Calculated properties

Task: estimate the HSE06 (partly with r2SCAN force constants) + T-matrix result for a Cd-for-Si substitution in 4H-carborundum (polytype 4H, h site of the Si sublattice, defect charge -2) (remark: not checked against measurements; the defect's scattering is probably a little low; a weak resonance can come from the cell's size; from a small supercell, whose images affect the defect strongly).
Answer: resonance frequency for phonon scattering 4.1 THz

Task: estimate the PBEsol (partly with r2SCAN force constants) + T-matrix result for Te on Si's site in diamond cubic Si in Fd-3m (charge +2) (remark: not checked against measurements).
Answer: resonance frequency for phonon scattering 2.4 THz

Q: What does PBEsol (partly with r2SCAN force constants) + T-matrix give for a Li-for-In substitution in indium monoarsenide (q = -2) (remark: not checked against measurements; the defect's scattering is probably a little low; a weak resonance can come from the cell's size; the change in the bonds probably reaches beyond the atoms calculated; the host's gap nearly or wholly closes in this functional)?
A: The resonance frequency for phonon scattering is 2.2 THz.

Task: estimate the PBEsol (partly with r2SCAN force constants) + T-matrix result for Li at an interstitial site in β-trisilicon tetranitride in P63/m, no. 176 (q = +1) (remark: not checked against measurements; the defect's scattering is probably a little low; a weak resonance can come from the cell's size; this method makes the pure crystal's conductivity far too high; rough, as an atom is too loosely held to be harmonic).
Answer: resonance frequency for phonon scattering 2.9 THz

Task: estimate the HSE06 (partly with r2SCAN force constants) + T-matrix result for a Si-for-N substitution in c-boron nitride (q = -1) (remark: not checked against measurements; the defect's scattering is probably a little low; a weak resonance can come from the cell's size).
Answer: resonance frequency for phonon scattering 12 THz

Task: estimate the PBEsol (partly with r2SCAN force constants) + T-matrix result for H at an interstitial site in zinc blende Ge0.5Si0.5 (ordered structure, +1 charge state) (remark: not checked against measurements; the real, disordered material conducts heat much less well; rough, as an atom is too loosely held to be harmonic).
Answer: resonance frequency for phonon scattering 1.9 THz

Task: estimate the PBEsol (partly with r2SCAN force constants) + T-matrix result for Ru on B's site in cubic BAs in F-43m (charge +1) (remark: not checked against measurements; from a small supercell, whose images affect the defect strongly).
Answer: resonance frequency for phonon scattering 2.8 THz

Task: estimate the PBEsol (partly with r2SCAN force constants) + T-matrix result for a F-for-N substitution in gallium mononitride (q = +2) (remark: not checked against measurements; the defect's scattering is probably a little low; a weak resonance can come from the cell's size).
Answer: resonance frequency for phonon scattering 3.1 THz

Task: estimate the HSE06 (partly with r2SCAN force constants) + T-matrix result for a Pt-for-In substitution in indium monophosphide (q = -1) (remark: not checked against measurements; the defect's scattering is probably a little low; a weak resonance can come from the cell's size; rough, as its electronic state depends on the k-points; the force constants are rough).
Answer: resonance frequency for phonon scattering 1.3 THz

Task: estimate the r2SCAN + T-matrix result for interstitial Fe in diamond-cubic Ge in Fd-3m (charge +1, 3 unpaired electrons) (remark: not checked against measurements; leaves out scattering by the defect's spin or reorientation; rough, as its electronic state depends on the k-points; rough, as an atom is too loosely held to be harmonic).
Answer: resonance frequency for phonon scattering 1.0 THz

Q: What does r2SCAN + T-matrix give for interstitial Cu in C in Fd-3m (charge +1) (remark: not checked against measurements; rough, as a distortion around the defect is nearly unstable)?
A: The resonance frequency for phonon scattering is 1.9 THz.

Task: estimate the HSE06 (partly with r2SCAN force constants) + T-matrix result for a Sn-for-Al substitution in aluminium arsenide (q = +1) (remark: not checked against measurements; the defect's scattering is probably a little low; a weak resonance can come from the cell's size).
Answer: resonance frequency for phonon scattering 2.1 THz

Q: What does HSE06 (partly with r2SCAN force constants) + T-matrix give for a Be-for-Ga substitution in gallium monoarsenide (q = -1) (remark: not checked against measurements; the defect's scattering is probably a little low; a weak resonance can come from the cell's size)?
A: The resonance frequency for phonon scattering is 3.7 THz.

Q: What does HSE06 (partly with r2SCAN force constants) + T-matrix give for a Ti-for-Mg substitution in magnesium monoxide (q = +2) (remark: not checked against measurements; the defect's scattering is probably a little low; a weak resonance can come from the cell's size)?
A: The resonance frequency for phonon scattering is 6.1 THz.

Task: estimate the PBEsol (partly with r2SCAN force constants) + T-matrix result for a Cl-for-P substitution in zinc blende aluminum monophosphide (q = +2) (remark: not checked against measurements; the defect's scattering is probably a little low; a weak resonance can come from the cell's size).
Answer: resonance frequency for phonon scattering 2.7 THz

Q: What does HSE06 (partly with r2SCAN force constants) + T-matrix give for Au on Zn's site in ZnInGaO4 in R3m (ordered model, charge +1) (remark: not checked against measurements; the defect's scattering is probably a little low; a weak resonance can come from the cell's size; the real, disordered material conducts heat much less well)?
A: The resonance frequency for phonon scattering is 2.1 THz.

Q: What does HSE06 (partly with r2SCAN force constants) + T-matrix give for a K-for-Al substitution in aluminium nitride (q = -2) (remark: not checked against measurements; the defect's scattering is probably a little low; a weak resonance can come from the cell's size)?
A: The resonance frequency for phonon scattering is 3.8 THz.

Q: What does PBEsol (partly with r2SCAN force constants) + T-matrix give for a Mn-for-Al substitution in α-aluminium oxide (defect charge -1, spin magnetic moment 5 μ_B) (remark: not checked against measurements; the defect's scattering is probably a little low; a weak resonance can come from the cell's size; leaves out scattering by the defect's spin or reorientation)?
A: The resonance frequency for phonon scattering is 4.8 THz.

Task: estimate the r2SCAN + T-matrix result for Li on Zn's site in wurtzite ZnO in P63mc (charge -1) (remark: not checked against measurements; the defect's scattering is probably a little low; a weak resonance can come from the cell's size).
Answer: resonance frequency for phonon scattering 5.5 THz